Compound, Space group, System, Method, Remark, Result
bare (0001) β-Si3N4, -, "C atom (bonded to 3 H and Al, and to Si of the surface; one of 2 alike) of intact adsorbed AlMe3, adsorbed at an areal density of 0.67/nm²", HSE06 ΔSCF on r²SCAN+rVV10 geometries, "not checked against measurements; the surface is metastable, as it has a lower form; at best metastable, as a reacted form is lower", core-level C 1s binding-energy shift (relative to C bonded to 3 H and Al in gaseous AlMe3) 0.85 eV
gas-phase reaction Al(N(CH3)2)2(acac) → Al(N(CH3)2)2 + acac, -, acac: acetylacetonate, CCSD(T)//PBE0-D3(BJ), not checked against measurements, reaction enthalpy at 298 K 558.8 kJ/mol
gaseous Mg(NH2)(OtBu)⁺, -, "doublet, rearranged, cation of: amido(tert-butoxo)magnesium", ωB97X-D3(BJ), -, zero-point energy 4.060 eV
amorphous In-Ga-Zn oxide (In:Ga:Zn = 2:1:2), -, "O atom (bonded to 2 In and 2 Zn at 1.94 to 2.26 Å) (the lower in coupling of 2 such), defect-free, quenched sample 1", HSE06 on r²SCAN geometries, "such values missed their lab check; a learned potential made the glass; the sign means little, as η is near 1", quadrupole coupling C_Q of ¹⁷O -2.06 MHz
"La/F co-substituted polar orthorhombic Hf0.5Zr0.5O2, La at 6.25% of the cation sublattice and F at 3.12% of the anion sublattice", -, "fully relaxed Hf15Zr15La2O62F2 supercell, one special quasi-random structure", r²SCAN+rVV10, -, volume per cation site 34.35 Å³; mean polar displacement of the anions from their fluorite sites 0.277 Å
the gas-phase reaction W(CF3)F5 → WF5 + CF3, -, -, a collision-limit estimate on ωB97M(2)//PBE0-D3(BJ), not checked against measurements, log10 of an upper bound on the high-pressure rate constant in s⁻¹ (200 °C) 1.1; log10 of an upper bound on the high-pressure rate constant in s⁻¹ (300 °C) 4.4; log10 of an upper bound on the high-pressure rate constant in s⁻¹ (400 °C) 6.7
amorphous InGaZnO4, -, "O atom (bonded to 2 In and 1 Ga; 3.77 Å from the defect) at an O vacancy holding one H (charge -1; as H on metal; the missing O was bonded to 2 Ga and 1 Zn; nearest metals Zn at 1.6 Å, Ga at 1.8 Å, Ga at 1.9 Å, Zn at 3.2 Å and In at 3.3 Å)", r2SCAN meta-GGA, "not checked against measurements; a learned potential made the glass; it may ionize in a larger cell; metals trap two of the electrons, and in HSE06 such forms are almost never as stable as charge +1; without the cell's charged background, about 0.2 eV higher per unit of positive charge; with the core hole its sign may differ", initial-state O 1s binding-energy shift (relative to its element's mean in the defect-free film) 0.29 eV; initial-state O 1s binding-energy shift (relative to the same atom without the defect) 0.04 eV
gas-phase electron-impact dissociative ionization AsBr + e⁻ → Br⁺ + As + 2e⁻, -, -, B2GP-PLYP-D3(BJ)//ωB97X-D3(BJ), not checked against measurements, thermochemical threshold energy at 0 K 14.26 eV
zinc oxide, P63mc, "Ga_Zn at the (10-10) IDB* inversion domain boundary, q = +1", PBEsol on r²SCAN geometries, not checked against measurements, "segregation energy (on the site nearest the fault plane, negative if bound) 0.044 eV; segregation energy (on the lowest site near the fault, negative if bound) -0.083 eV"
CuAu-I ordered InGaAs2, -, "As on the Ga site, In and Ga in alternate (001) planes (the real alloy is mostly random), charge 0, atom: As with 4 As at 2.58 to 2.63 Å, part of the defect", r2SCAN meta-GGA, -, Bader charge of As (ground state) 0.25 e; change in the Bader charge of As (from the perfect crystal) 0.94 e
"(Y, F) co-doped rutile TiO2 with 1 Y replacing Ti and 1 F replacing O in 16 formula units", -, "lowest-energy configuration found, relaxed at zero stress, space group Cm, ideal rutile axes a ≤ b, single domain, clamped, 0 K", DFT (PBEsol), "the same calculation in r2SCAN+rVV10 missed its lab check; the rutile cell can't hold a distortion that may lower it; a very soft mode makes the permittivity uncertain along one axis; functionals disagree on how polar it is; the cell is polar, so this may be a frozen ferroelectric's response; undoped rutile TiO2 comes out much too soft", mean static permittivity 560; static permittivity along a 610; static permittivity along b 610; static permittivity along c 474
yttrium- and tantalum-doped TiO2 anatase (1 Y and 1 Ta in place of titanium in 8 formula units), -, "lowest-energy config. found, stress σ = 0, s.g. P1, ideal anatase axes a ≤ b", DFT-LDA, not checked against measurements, lattice constant a 3.756 Å; lattice constant b 3.802 Å; lattice constant c 10.028 Å; volume per formula unit 35.80 Å³; largest deviation of a cell angle from 90° 0.7 degrees
gas-phase electron-impact dissociative ionization LuF3 + e⁻ → F⁺ + LuF2 + 2e⁻, -, -, r²SCAN-D4//ωB97X-D3(BJ), not checked against measurements, thermochemical threshold energy at 0 K 23.95 eV
wurtzite-type GaN with zinc substituted on 12.5% and titanium on 12.5% of the cation sites, -, "unstressed single-domain crystal, disorder represented by a single Ga36Zn6Ti6N48 quasirandom cell", r2SCAN meta-GGA, not checked against measurements, "piezoelectric constant e33 0.90 C/m²; piezoelectric constant e31 -0.41 C/m²; piezoelectric constant e15 -0.21 C/m²; piezoelectric constant e31,f of a clamped film -0.70 C/m²"
cluster of 2 Al atoms on Cu(100), -, lowest-energy flat-lying configuration, r²SCAN+rVV10, -, shortest Al-Al distance within the cluster 2.65 Å; shortest distance to a surface Cu atom 2.40 Å; net Bader charge on the cluster 1.86 e; net Hirshfeld spin moment on the cluster 0.0 μB; adhesion energy against the free cluster frozen in this shape (positive if bound) 6.09 eV
silicon, -, "pair made of a substitutional C dopant and a substitutional Pt dopant, charge 0, C3v symmetry, local vibrational mode: the highest of 2, 2-fold degenerate", HSE06 at r²SCAN's lattice, -, "harmonic wavenumber (64-site cell, one k-point) 675 cm-1"
"silanol-terminated SiO2 (α-cristobalite, (101) face) with 4.9 single ≡Si–OH sites per nm²", -, "O atom (in a molecule with no bond to the surface; bonded to C and Si; accepting an H bond from O) of intact adsorbed (3-aminopropyl)triethoxysilane, adsorbed at an areal density of 0.61/nm²", r²SCAN+rVV10, -, bond length O-C 1.44 Å; bond length O-Si 1.65 Å; hydrogen-bond length from H to its acceptor (accepted from O) 1.67 Å; height above the adsorbate-free surface's top heavy atom 2.0 Å
Hf0.5Zr0.5O2 in the tetragonal P42/nmc phase with 6.25% silicon substitution on the cation sublattice, -, "polar-phase (111) in-plane lattice, ε_∥ = -1%, this phase in its lowest-energy epitaxial orientation, single quasirandom Hf15Zr15Si2O64 supercell", r²SCAN+rVV10, "this method missed its lab check; the tetragonal cell is distorted, and is tetragonal only on average", "mean static permittivity (at fixed strain) 41.4; static permittivity normal to the film (at fixed strain, with its fourfold axis at about 55° to the film's normal) 48.9; lowest principal static permittivity (at fixed strain) 20.3; middle principal static permittivity (at fixed strain) 35.2; highest principal static permittivity (at fixed strain) 68.7"
C at the Σ3 (111)[1-10] STGB in bcc Mo, -, "interstitial solute, areal density 5.82 nm⁻²", r²SCAN + Landauer transport, this method missed its lab check on pure metals' clean boundaries; may not be converged, specific resistance added to the clean boundary's 0.329 fΩ m²; specific resistance 1.12 fΩ m²; mean electron reflection probability 57.5 %; Landauer conductance per area 0.5150 ×10¹⁵ S/m²
reaction Si3H8* → SiH3SiHSiH3* + H* on Si-terminated CoSi2(111) precovered with 6.3 CH2CHCH2 per nm², -, cell cross-section 1.12 nm^2, RPBE//rev-vdW-DF2, not checked against measurements; the surface itself rearranges; an adsorbed state may be short-lived; the search may have missed a lower arrangement of the layer, reaction energy (each species adsorbed separately) 1.44 eV
"antipolar orthorhombic (Pbca) ZrO2 with La on 6.25% of the cation sites and compensating vacancies on 1.56% of the O sites, with the dopants filling adjacent cation planes in turn, normal to the polar phase's c axis", -, "stress-free, Zr30La2O63 cell", r²SCAN+rVV10, not checked against measurements, energy relative to the polar Pca21 phase -12.2 meV per formula unit
Cu at the Σ7 (321)[-111] symmetric tilt grain boundary in fcc Rh, -, "substituting for Rh 1.4 Å from the boundary plane, one solute atom per 0.81 nm²", r2SCAN meta-GGA, this method missed its lab check, segregation energy from a substitutional site in bulk Rh (negative if bound) -0.12 eV
tetragonal-phase (P4mm) PbTiO3(001) with SrO-terminated SrRuO3(001) top and bottom contacts shorted together, -, "17 cation planes thick, ending in TiO2, cubic perovskite SrRuO3 strained to fit the film, abrupt single-domain model, with Zr in place of all the outermost cations at its top interface, at the bottom electrode", PBEsol on r²SCAN+rVV10 geometries, "the same calculation in r2SCAN+rVV10 missed its lab check; sensitive to spin; a band edge is near the Fermi level in r2SCAN+rVV10, so carriers may spill into the film; carriers spilled into the film in r2SCAN+rVV10, so barriers and fields reflect a pinned band edge, not the interface; includes any change in the interface's bonding", change in the electron barrier on polarization switching (pointing away from the electrode minus toward it) 1.72 eV
gas-phase dissociative ionization e⁻ + SnMe3I → SnMe3 + I⁺ + 2 e⁻, -, -, B2GP-PLYP-D3(BJ)//ωB97X-D3(BJ), not checked against measurements, thermochemical threshold energy at 0 K 13.38 eV